[r²SCAN on r²SCAN+rVV10 geometries] fluorinated monoclinic HfO2(-111) surface (18.3 F/nm²), C atom (bonded to H, N and 2 C; one of 2 alike) of intact adsorbed SiH3(NiPr2), adsorbate coverage of 0.76 per nm² (remark: the surface is metastable, as it has a lower form; a bond of the surface opens): Bader charge of C (ground state) = 0.43 e, Bader charge of C (with the core hole, counting its charge) = -0.72 e, adsorbate's gain of Bader electrons with the core hole (which overstates the charge transfer) = 0.08